First-principles data

When a surface Hf atom (bonded to 6 O, and to Cl of the adsorbate; 1.8 Å below the adsorbate-free surface's top heavy atom; one of 2 alike) beside intact adsorbed SiMeCl3 on hydroxylated m-HfO₂(-111) slab with 2.3 singly coordinated and 2.3 bridge-bonded OH groups per nm² of surface (adsorbed at an areal density of 0.76/nm²) is calculated with r²SCAN ΔSCF on r²SCAN+rVV10 geometries (remark: its lab check passed, but had no case like this; its calibration, in a metal, may not carry over; at best metastable, as a reacted form is lower; less sure for a transition metal in a compound), the Hf 4f7/2 BE (vs. E_vac of the adsorbate-free surface, one-point calibration to experiment) is 21.39 eV.